Calculations on an In atom (bonded to 6 O; 3.29 Å from the defect) at an O vacancy holding one H (charge +1; as H on metal; the missing O was bonded to 1 In and 3 Zn; nearest metals Zn at 1.7 Å, In at 2.2 Å, Zn at 2.4 Å, Zn at 2.5 Å and In at 3.3 Å) in indium zinc oxide (amorphous, 1 In per 1 Zn) with r2SCAN meta-GGA (remark: such values missed their lab check, which had only other elements; a learned potential made the glass) yield a quadrupole coupling C_Q of ¹¹⁵In of 210 MHz and a field-gradient asymmetry η of 0.89.
With B2GP-PLYP-D3(BJ)//ωB97X-D3(BJ), we obtain for the gas-phase dissociation InCl2(NMe2) → InCl(NMe2) + Cl (remark: not checked against measurements) a bond dissociation energy at 0 K of 3.63 eV.
Calculations on O-site vacancy in 1:2 In:Ga amorphous oxide (cation atomic ratio) (180-atom model no. 4) with DD-PBE0 + transition-state theory with r2SCAN prefactors (remark: a learned potential made the glass; not checked against measurements; corrected for the glass's own relaxation) yield a log10 of the defect's diffusivity in cm²/s (charge +2, at 100 °C) of -19.1, a log10 of the defect's diffusivity in cm²/s (charge +2, at 200 °C) of -15.3, a log10 of the defect's diffusivity in cm²/s (charge +2, at 300 °C) of -12.8 and a log10 of the defect's diffusivity in cm²/s (charge +2, at 400 °C) of -11.2.
With rev-vdW-DF2, we obtain for CHNH(a) → HCN(a) + H(a) on HfN(100)-Hf/N (remark: the program warned about an electronic state) a N-H distance in the transition state (breaking bond) of 1.38 Å, a magnitude of the transition state's imaginary frequency (rigid slab) of 1083 cm-1, a net Bader charge on the adsorbate in the transition state of -1.30 e and a zero-point correction to the forward barrier of -0.18 eV.
Calculations on the reaction F(g) → F(surface) on F-covered Ir(111) at a coverage of 15.7 F atoms/nm², starting from the clean surface (surface area of 0.76 nm² per cell) with RPBE//r2SCAN+rVV10 (remark: r2SCAN+rVV10 missed its lab check) yield a mean reaction energy (from zero up to this coverage) of -3.00 eV.
Calculations on an ordinary bond between two Si atoms near the SiO<sub>2</sub>/Si(001) boundary in model 3 (1.6 Å into the Si from interface 1, total charge 0, reaction: Si-Si + HF → Si-F + H-Si) with HISS + transition-state theory with a kT/h prefactor (remark: one path at one site in one model; an end point may not be fully relaxed; not checked against measurements) yield a log10 of the zero-point-corrected forward rate per second (at 125 °C) of -10.8, a log10 of the zero-point-corrected forward rate per second (at 400 °C) of -0.9, a log10 of the zero-point-corrected reverse rate per second (at 125 °C) of -14.3 and a log10 of the zero-point-corrected reverse rate per second (at 400 °C) of -2.9.
Calculations on rhenium-doped 2H-MoS<sub>2</sub> (P63/mmc) at a doping concentration of 2.3×10²¹ cm⁻³ (12.5% of Mo sites) (neutral dopants periodically arranged in the layered bulk, cell fixed to the undoped r2SCAN+rVV10 one, spin-orbit interaction omitted) with r2SCAN on r2SCAN+rVV10 geometries (remark: the same calculation in HSE06 missed its lab check) yield an optical effective mass along c (undoped host with as many electrons in rigid bands) of 1.11 m_e and an optical effective mass perpendicular to c (undoped host with as many electrons in rigid bands) of 0.712 m_e.
Calculations on interstitial O at the asymmetric 52.2° grain boundary (3 -4 0)/(2 -11 10) (Σ75) in bcc Mo (site ranked 104 of 142 from the most stable by a learned potential, 0.67 solute atoms per nm²) with DFT (PBEsol) (remark: not checked against measurements) yield a segregation energy from its most stable site in bulk Mo (negative if bound) of -0.95 eV.
Calculations on the gas-phase ion-pair formation e⁻ + InMe2(CH2SiMe3) → InMe2⁺ + CH2SiMe3⁻ + e⁻ with ωB97M-V//ωB97X-D3(BJ) (remark: not checked against measurements) yield a thermochemical threshold energy at 0 K of 7.76 eV.
With PBEsol + Boltzmann transport with electron-phonon scattering, we obtain for Au<sub>3</sub>Cd in Pm-3m (remark: the same calculation in r2SCAN missed its lab check on Hall coefficients for a constant mean free path) an ordinary weak-field Hall coefficient at 295 K (negative if electron-like) of -0.567 ×10⁻¹⁰ m³/C and a phonon-limited Hall mobility at 295 K of 10 cm²/(V s).
Calculations on dissociative ionization of gaseous RuF(CO)<sub>2</sub> by electron impact to give RuF(CO) + CO⁺ + 2 e⁻ with ωB97M-V//ωB97X-D3(BJ) (remark: not checked against measurements) yield a thermochemical threshold energy at 0 K of 16.28 eV.
Calculations on the reaction O-H* + Hf(NMe2)4 → O-Hf(NMe2)3* + HNMe2 (Hf(NMe2)4 = tetrakis(dimethylamido)hafnium) at a full inhibitor layer of (dimethylamino)trimethylsilane (bound by SiMe3(NMe2) + H* → SiC3H9* + C2H7N; 3.0 per nm²), less one molecule per cell, on m-ZrO<sub>2</sub>(-111) hydroxylated with 4.5 bridging OH nm⁻² (1.33 nm² supercell, gas pressure 10 Pa) with transition-state theory on r2SCAN+rVV10 (remark: not checked against measurements; with estimated vibrations) yield a log10 of the net rate per site in s⁻¹, ignoring competing reactions (150 °C) of -1.5, a log10 of the net rate per site in s⁻¹, ignoring competing reactions (250 °C) of -2.4 and a log10 of the net rate per site in s⁻¹, ignoring competing reactions (350 °C) of -3.0.
With PBE0-D3(BJ)//ωB97X-D3(BJ), we obtain for the gas-phase dissociative ionization e⁻ + SiMe3Cl → SiMe3 + Cl⁺ + 2 e⁻ (remark: not checked against measurements) a thermochemical threshold energy at 0 K of 17.92 eV.
Calculations on the gas-phase dissociation GaMe2(nPr) → GaMe(nPr) + CH3 with B2GP-PLYP-D3(BJ)//ωB97X-D3(BJ) (remark: not checked against measurements) yield a bond dissociation energy at 0 K of 3.18 eV.
With ωB97M-V//ωB97X-D3(BJ), we obtain for the gas-phase dissociation InH2(tBu)⁻ → InH2⁻ + tBu (remark: not checked against measurements) a dissociation energy at 0 K of 1.42 eV.
Calculations on the gas-phase reaction Cd(OiPr)2 → Cd(OH)(OiPr) + propene with PBE0-D3(BJ) (remark: not checked against measurements) yield a reaction enthalpy at 298 K of 70.0 kJ/mol and a reaction entropy at 298 K and 1 bar of 192 J/(mol K).
Calculations on the complex formed by a substitutional N dopant and a substitutional C dopant in silicon (charge -1, atom: N with 3 Si at 1.83 Å, part of the defect) with HSE06 ΔSCF on r2SCAN geometries (remark: such values missed their lab check; one k-point can split like atoms by about 0.3 eV) yield a core-level N 1s binding-energy shift (relative to N on Si's site at charge -1) of 0.30 eV.
Calculations on a 6-atom Sn cluster on bare TiN(100) (lowest form found, unreacted with the surface) with DFT (PBEsol) (remark: the same calculation in r2SCAN+rVV10 missed its lab check; a larger cell may hold a lower, longer shape; the program warned about an electronic state) yield a binding energy per atom against free atoms (positive if bound) of 3.31 eV.
With r2SCAN+rVV10, we obtain for the band of the torsion of OH bonded to Si (2 modes per cell) at the reacting site before the step Hf-O-H* + ZrCl4 → Hf-O-ZrCl3* + HCl (earlier: HfCl4 binds at O-H and loses Cl as HCl, then H2O replaces the grafted group's Cl with OH, releasing HCl (three times)) on α-cristobalite SiO<sub>2</sub>(101) slab bearing 4.9 single silanols (≡Si-OH) per square nanometer of surface (in-plane cell area of 1.6 nm²) a share of the named motion in the band of 53 %.
With r2SCAN-D4/SMD//B3LYP-D4, we obtain for the aqueous cleavage of the Si-C bond of Si(OSiH3)(OH)2-CH3 (a cluster model of a low-k organosilicate) by F⁻ (3 further explicit waters, etchant at 1 mol/L, associative path) (remark: this method missed its lab check) a Gibbs energy of the reactant complex relative to the separated reactants (25 °C) of 10.0 kJ/mol, a Gibbs energy of the first transition state relative to the separated reactants (Si-F forms, 25 °C) of 54.1 kJ/mol, a Gibbs energy of the intermediate relative to the separated reactants (adduct, 25 °C) of 39.0 kJ/mol, a Gibbs energy of the second transition state relative to the separated reactants (Si-C breaks and H transfer, 25 °C) of 151.3 kJ/mol and a Gibbs energy of the product complex relative to the separated reactants (25 °C) of -73.8 kJ/mol.
With r2SCAN+rVV10//rev-vdW-DF2, we obtain for cyclo-CH(SiI<sub>3</sub>)CHCHCHCH adsorbed on the Co/Si-terminated CoSi(100) surface (remark: the same calculation in rev-vdW-DF2 missed its lab check on binding energies; the slab's lower magnetic state isn't used) a harmonic free energy of adsorption at 10 Pa (200 °C) of -1.00 eV, a harmonic free energy of adsorption at 10 Pa (300 °C) of -0.68 eV and a harmonic free energy of adsorption at 10 Pa (400 °C) of -0.37 eV.
With r2SCAN meta-GGA, we obtain for WBe<sub>12</sub> in I4/mmm (crystal structure from r2SCAN) a mean Fermi velocity of 8.17 ×10⁵ m/s.
With harmonic transition-state theory on RPBE//rev-vdW-DF2, we obtain for the reaction AlH3(N(CH3)3)* → AlH2(N(CH3)3)* + H* on Al-terminated γ-TiAl(110) a log10 of the forward rate constant in s⁻¹ (200 °C) of 10.4, a log10 of the forward rate constant in s⁻¹ (300 °C) of 10.9, a log10 of the forward rate constant in s⁻¹ (400 °C) of 11.3, a log10 of the backward rate constant in s⁻¹ (300 °C, per site at unit coverages) of 8.4 and a log10 of the reaction probability per collision from the gas (300 °C) of 0.0.
With transition-state theory on r2SCAN+rVV10, we obtain for the reaction Si-H + HCl → Si-Cl + H2 of one molecule with one Si-H bond in a-SiC:H with 42 at.% H (modeled as Si<sub>40</sub>C<sub>44</sub>H<sub>60</sub>) (one site selected as typical, initial bond length 1.51 Å, attacked Si linked to 1 H and 3 C, leaving-group H to 1 Si) (remark: not checked against measurements; the glass is a bond-switching model; no tunnelling or back reaction) a log10 of the prefactor in s⁻¹ (including the zero-point term, 25 °C) of 12.2, a log10 of the rate constant in s⁻¹ (once the molecule is beside the bond, 400 °C) of 0.7, a log10 of the rate per bond in s⁻¹ (in equilibrium with the gas at 1 bar, 400 °C) of -7.2, a log10 of the prefactor in s⁻¹ (including the zero-point term, 400 °C) of 12.4, a log10 of the rate constant in s⁻¹ (once the molecule is beside the bond, 900 °C) of 5.8 and a log10 of the rate per bond in s⁻¹ (in equilibrium with the gas at 1 bar, 900 °C) of -1.7.